DFT results

Crystal	Symmetry	System	Theory	Remark	Result
O interstitial in amorphous InGaZnO$_{4}$	-	at a site where it rests at charge 0 as a peroxide ion, with O bonded to Zn at 2.05 Å, Ga at 2.07 Å, and O bonded to Ga at 1.95 Å, Zn at 2.10 Å, In at 2.28 Å	HSE06	a learned potential made the glass; not checked against measurements, and a related check on crystals missed; the RPA puts such levels lower in energy; one site in one model	transition level below conduction band (0/-2) 1.14 eV
3C polytype of SiC (F-43m) with phosphorus substituting for 3.7% of the carbon at a dopant density of 1.8×10²¹ cm⁻³	-	regularly spaced neutral dopants, constrained to the pristine r2SCAN cell, no SO coupling	HSE06 on r²SCAN geometries	this method missed its lab check	Fermi level above the valence band edge 2.744 eV; optical effective mass of the electrons 0.366 m_e; unscreened plasma energy 2.60 eV
gas-phase dissociative ionization e⁻ + Sn(O)Me2 → Sn(O)Me⁺ (rearranged) + CH3 + 2 e⁻	-	-	B2GP-PLYP-D3(BJ)//ωB97X-D3(BJ)	not checked against measurements	thermochemical threshold energy at 0 K 7.60 eV
slab model of the orthorhombic Pca21 HfO$_{2}$ (011) surface (free-standing, 8 cation layers)	-	P$_{s}$ along c, 2 × (OH⁻ on the + face, H⁺ on the − face) adsorbed per cell of area 37 Å²	r²SCAN+rVV10	not checked against measurements; it may have no barrier to the lower form; only metastable	spacing between cation layers 1 and 2 (counted from the polarization's positive face) 1.504 Å; spacing between cation layers 2 and 3 (counted from the polarization's positive face) 1.841 Å; spacing between cation layers 3 and 4 (counted from the polarization's positive face) 1.694 Å; spacing between cation layers 4 and 5 (counted from the polarization's positive face) 1.700 Å; spacing between cation layers 5 and 6 (counted from the polarization's positive face) 1.719 Å; spacing between cation layers 6 and 7 (counted from the polarization's positive face) 1.795 Å
Si-terminated PtSi(011) slab (axes b < a < c) carrying adsorbed CH$_{2}$NCH$_{2}$	-	-	rev-vdW-DF2	-	shortest bond from adsorbate N to surface Si 1.91 Å; shortest bond from adsorbate C to surface Si 1.97 Å; longest C-H bond length within the adsorbate 1.10 Å; longest C-N bond length within the adsorbate 1.50 Å
amorphous In$_{2}$O$_{3}$	-	O atom (neighbours In at 2.07 Å (which has 5 O), In at 2.17 Å (6 O), In at 2.24 Å (6 O); 2.66 Å from the defect) at an O vacancy (charge +2; the missing O was bonded to 4 In; nearest metals In at 2.1 Å, In at 2.2 Å, In at 2.3 Å, In at 2.7 Å and In at 3.5 Å), 1 eV broadening applied, energy calibrant: measured ZnO peak	r²SCAN with a full core hole	not checked against measurements; a learned potential made the glass; the structure isn't a minimum in HSE06; includes a lasting rearrangement of the glass	peak cross-section of the O K-edge absorption (1st of 4 peaks) 1.02 Mb; peak cross-section of the O K-edge absorption (2nd of 4 peaks) 0.53 Mb; peak cross-section of the O K-edge absorption (3rd of 4 peaks) 0.75 Mb; peak cross-section of the O K-edge absorption (4th of 4 peaks) 0.53 Mb
an isolated pair of neutral Cd and Ba atoms	-	lowest electronic state found, relative to the separate atoms	scalar-relativistic CCSD(T)	not checked against measurements	interaction energy (0.45 Å apart) 4877.2 eV; interaction energy (0.5 Å apart) 3600.8 eV; interaction energy (0.7 Å apart) 1187.6 eV; interaction energy (0.8 Å apart) 748.5 eV; interaction energy (0.9 Å apart) 473.6 eV; interaction energy (1 Å apart) 299.6 eV
gaseous Cr(CO)4	-	name: tetracarbonylchromium	binary-encounter-Bethe (BEB) theory on Hartree-Fock orbitals with an ωB97M-V threshold	not checked against measurements; Hartree-Fock's electronic state may differ from DFT's	total electron-impact ionization cross section at 8 eV 0.0231 Å²; total electron-impact ionization cross section at 10 eV 0.334 Å²; total electron-impact ionization cross section at 12 eV 0.829 Å²; total electron-impact ionization cross section at 15 eV 1.49 Å²; total electron-impact ionization cross section at 20 eV 3.31 Å²; total electron-impact ionization cross section at 30 eV 7.58 Å²
Ni(EtCp)2 adsorbed on Ni/Si-terminated NiSi(111)	-	-	detailed balance with unit sticking on rev-vdW-DF2	this method missed its lab check on binding energies	log10 of the desorption rate constant in s⁻¹ (200 °C) -1.7; log10 of the desorption rate constant in s⁻¹ (300 °C) 2.1; log10 of the desorption rate constant in s⁻¹ (400 °C) 4.8
H-terminated Si(100)-(2×1), one H per surface dimer atom	-	acetic acid adsorbed, surface cell area 1.18 nm²	r²SCAN+rVV10	-	change in the cell's dipole moment on adsorption (positive if its positive end points outward) 0.28 e Å; zero-point correction to the adsorption energy 0.02 eV; harmonic entropy of adsorption (250 °C, 1 bar) -145 J/(mol K)
Ge(100)-(2×1):H with one H bonded to each Ge of every dimer	-	band of the Ge-H stretch of GeH bonded to three Ge (3 modes per cell) at the reacting site after the step Ge-H* + Hf(NMe2)4 → Ge-Hf(NMe2)3* + HNMe2, 1.3 nm² surface cell	rev-vdW-DF2	not checked against measurements; the product may have lower forms	infrared intensity (per cell, field normal to the surface) 62 km/mol
β-Si$_{3}$N$_{4}$	-	H$_{i}$ center, charge +1, C3 symmetry, local vibrational mode: the highest of 3, mainly a stretch of N-H	HSE06 at r²SCAN's lattice	rough, as the stretch pulls hard on its neighbours	harmonic wavenumber 2513 cm-1
Ti on Hf's site in free-standing monolayer 1T-HfSe2	-	-	r²SCAN+rVV10	such values missed their lab check	transition level above valence band (0/-1) 0.88 eV; transition level below conduction band (0/-1) 0.07 eV; transition level relative to the vacuum level (0/-1) -5.02 eV
gaseous Si(NMe2)2	-	name: bis(dimethylamido)silicon	CCSD(T)//ωB97X-D3(BJ)	not checked against measurements	vertical ionization energy 7.81 eV; adiabatic ionization energy 7.53 eV
VSi$_{2}$	P6$_{2}$22	Co$_{V}$ center	r²SCAN + defect scattering theory	not checked against measurements; only the initial slope, as a whole at.% may add far less	residual resistivity in the dilute limit (averaged over directions) 70.9 μΩ cm per at.%; residual resistivity in the dilute limit (along a) 85.8 μΩ cm per at.%; residual resistivity in the dilute limit (along c) 41.1 μΩ cm per at.%
an O vacancy with added 2 F near the interface of amorphous HfO2 on amorphous InGaZnO4	-	0.0 Å into the amorphous HfO2 from interface 1	HSE06	one site in one model; a metastable level; includes a wider rearrangement of the stack; this method missed its lab check	transition level above valence band of amorphous InGaZnO4 (+2/+1) 2.06 eV; transition level above valence band of amorphous InGaZnO4 (+1/0) 1.45 eV